First-principles data

bare W(110), surface W atom (bonded to 10 W, and to 2 C and Pt of the adsorbate; 0.1 Å above the adsorbate-free surface's top heavy atom) beside reacted Pt(MeCp)Me3 (split into C8H13Pt (on W) and CH3 (on W)), coverage 0.88 per nm²
functional: r2SCAN on r2SCAN+rVV10 geometries
remark: other products may be lower
initial-state Bader charge of W (no core hole): 0.47 e
Bader charge on W in the core-hole state, including the charge of the hole: -0.12 e